At the HSE06 level, a substitutional aluminum impurity at the hafnium site in monoclinic hafnium oxide (total spin moment of 1 μB in the 0 charge state and 0 μB in the -1 charge state) (remark: the same atoms are lower as another defect; such values missed their lab check) shows an effective phonon energy (charge 0, along the 0/-1 configuration coordinate) of 28 meV, a relaxation energy (charge -1, from the geometry of charge 0) of 1.42 eV, a Huang Rhys factor (charge -1, from the geometry of charge 0) of 41, an effective phonon energy (charge -1, along the 0/-1 configuration coordinate) of 30 meV and an emission width at 0 K (electron capture at charge 0) of 0.55 eV. At the r²SCAN on r²SCAN+rVV10 geometries level, a surface Si atom (bonded to 3 Si, and to Ta of the adsorbate; 0.3 Å below the adsorbate-free surface's top heavy atom) beside intact adsorbed TaF5 on bare Si(100), with buckled dimers (p(2×2)) (coverage 0.85 per nm²) (remark: partly dissociated, with a bond stretched by over 18%) shows a Bader charge of Si (ground state) of -0.08 e and a Bader charge of Si (with the core hole, counting its charge) of -1.36 e.